Computed values

aqueous-phase reaction of NH3 with Si(OH)3-SiH3 (Si cluster model) that breaks the Si-Si bond, 3 further explicit waters, etchant at 1 mol/L, associative path; ωB97M-V/SMD//B3LYP-D4 (remark: this method missed its lab check); Gibbs energy of the reactant complex relative to the separated reactants (25 °C): 11.7 kJ/mol; Gibbs energy of the first transition state relative to the separated reactants (Si-N forms, 25 °C): 48.5 kJ/mol; Gibbs energy of the first intermediate relative to the separated reactants (adduct, 25 °C): 46.3 kJ/mol; Gibbs energy of the second transition state relative to the separated reactants (Si-Si breaks, 25 °C): 95.0 kJ/mol; Gibbs energy of the second intermediate relative to the separated reactants (with the bond broken and a new group on the center, 25 °C): 76.2 kJ/mol; Gibbs energy of the third transition state relative to the separated reactants (H transfer, 25 °C): 78.1 kJ/mol
Mo–O bond cleavage in MoO2(OH)-OMoO2OH (a cluster model of MoO3) by OH⁻ in aqueous solution, 3 further explicit waters, etchant at 1 mol/L, hydrolysis; r2SCAN-D4/SMD//B3LYP-D4 (remark: this method missed its lab check; includes the metal's uptake of water; the metal may hold too few waters; forms with a further bridge, which can be much lower, were left out); Gibbs energy of the reactant complex relative to the separated reactants (25 °C): -110.7 kJ/mol; Gibbs energy of the transition state relative to the separated reactants (Mo-O breaks, 25 °C): -79.1 kJ/mol; Gibbs energy of the product complex relative to the separated reactants (25 °C): -93.3 kJ/mol
the aqueous cleavage of the Sn-N bond of Sn(OH)3-NHSn(OH)3 (a cluster model of the oxidised surface of a nitride of Sn) by HF, 3 further explicit waters, etchant at 1 mol/L, a path on which the metal first binds the new group; r2SCAN-D4/SMD//B3LYP-D4 (remark: this method missed its lab check; includes the metal's uptake of water; the metal may hold too few waters; forms with a further bridge, which can be much lower, were left out); Gibbs energy of the reactant complex relative to the separated reactants (25 °C): -103.5 kJ/mol; Gibbs energy of the first transition state relative to the separated reactants (Sn-F forms, Sn-O breaks and H transfer, 25 °C): -87.2 kJ/mol; Gibbs energy of the intermediate relative to the separated reactants (with the bond whole and a new group other than water on the metal, 25 °C): -132.4 kJ/mol; Gibbs energy of the second transition state relative to the separated reactants (Sn-N breaks, 25 °C): -75.6 kJ/mol; Gibbs energy of the product complex relative to the separated reactants (25 °C): -132.3 kJ/mol
H2PO4⁻-induced splitting of the Si–N bond of the water-solvated silicon nitride cluster Si(OH)3-N(SiH3)2, 3 further explicit waters, etchant at 1 mol/L, associative path; ωB97M-V/SMD//B3LYP-D4 (remark: this method missed its lab check); Gibbs energy of the reactant complex relative to the separated reactants (25 °C): 7.1 kJ/mol; Gibbs energy of the first transition state relative to the separated reactants (Si-O forms, 25 °C): 36.6 kJ/mol; Gibbs energy of the first intermediate relative to the separated reactants (adduct, 25 °C): 34.0 kJ/mol; Gibbs energy of the second transition state relative to the separated reactants (H transfer, 25 °C): 67.2 kJ/mol; Gibbs energy of the second intermediate relative to the separated reactants (adduct, 25 °C): 24.0 kJ/mol; Gibbs energy of the third transition state relative to the separated reactants (Si-N breaks, 25 °C): 24.7 kJ/mol
Si–O bond cleavage in the silicon oxynitride cluster model Si(NH2)3-OSiH3 by HF together with H3O⁺ in aqueous solution, 3 further explicit waters, etchant at 1 mol/L, its parts already together, associative path; r2SCAN-D4/SMD//B3LYP-D4 (remark: this method missed its lab check); Gibbs energy of the reactant complex relative to the separated reactants (25 °C): -34.8 kJ/mol; Gibbs energy of the first transition state relative to the separated reactants (Si-F forms and 2 H transfers, 25 °C): -22.1 kJ/mol; Gibbs energy of the first intermediate relative to the separated reactants (adduct, 25 °C): -67.7 kJ/mol; Gibbs energy of the second intermediate relative to the separated reactants (adduct, 25 °C): -111.3 kJ/mol; Gibbs energy of the third transition state relative to the separated reactants (Si-O forms, 25 °C): -76.3 kJ/mol; Gibbs energy of the third intermediate relative to the separated reactants (adduct, 25 °C): -108.0 kJ/mol
the aqueous cleavage of the Si-O bond of Si(OH)3-OSiF3 (a cluster model of SiO2) by HF, 3 further explicit waters, etchant at 1 mol/L, associative path; PBE0-D3(BJ)/SMD//B3LYP-D4 (remark: this method missed its lab check); Gibbs energy of the reactant complex relative to the separated reactants (25 °C): 14.1 kJ/mol; Gibbs energy of the first transition state relative to the separated reactants (Si-F forms and 2 H transfers, 25 °C): 41.9 kJ/mol; Gibbs energy of the intermediate relative to the separated reactants (adduct, 25 °C): 21.9 kJ/mol; Gibbs energy of the second transition state relative to the separated reactants (Si-O breaks and H transfer, 25 °C): 44.5 kJ/mol; Gibbs energy of the product complex relative to the separated reactants (25 °C): 2.0 kJ/mol
the aqueous cleavage of the Si-N bond of Si(NHSiH3)2F-NHSiH3 (a cluster model of silicon nitride) by water (helped by H2PO4⁻), 3 further explicit waters, etchant at 1 mol/L, associative path; r2SCAN-D4/SMD//B3LYP-D4 (remark: this method missed its lab check); Gibbs energy of the reactant complex relative to the separated reactants (25 °C): 23.6 kJ/mol; Gibbs energy of the first transition state relative to the separated reactants (Si-O forms, 25 °C): 40.0 kJ/mol; Gibbs energy of the first intermediate relative to the separated reactants (adduct, 25 °C): 28.8 kJ/mol; Gibbs energy of the second transition state relative to the separated reactants (H transfer, 25 °C): 32.4 kJ/mol; Gibbs energy of the second intermediate relative to the separated reactants (adduct, 25 °C): 30.4 kJ/mol; Gibbs energy of the third transition state relative to the separated reactants (H transfer, 25 °C): 32.4 kJ/mol
wet-etch step in which aqueous H2O2 breaks the Ge-O bond of the GeO2 cluster model Ge(OH)3-OGeH3 while keeping its own O-O bond, 3 further explicit waters, etchant at 1 mol/L, associative path; LC-ωPBE-D3(BJ)/SMD//B3LYP-D4 (remark: this method missed its lab check); Gibbs energy of the reactant complex relative to the separated reactants (25 °C): 21.6 kJ/mol; Gibbs energy of the first intermediate relative to the separated reactants (adduct, 25 °C): 52.1 kJ/mol; Gibbs energy of the second transition state relative to the separated reactants (H transfer, 25 °C): 58.9 kJ/mol; Gibbs energy of the second intermediate relative to the separated reactants (adduct, 25 °C): 58.1 kJ/mol; Gibbs energy of the third intermediate relative to the separated reactants (adduct, 25 °C): 45.1 kJ/mol; Gibbs energy of the fourth transition state relative to the separated reactants (Ge-O breaks, 25 °C): 54.6 kJ/mol